{"compound": "Al₄SnO₇", "space_group": "No. 31", "method": "DFT-HSE06", "volume per atom [Å3/atom]": 13.7}